When Ga2O3 [P63/mmc] is calculated with DFT (r2SCAN), the calculated minimum direct energy gap is 2.85 eV. When Ga2O3 (β, monoclinic, C2/m) is measured, the smallest direct gap is 4.76 eV.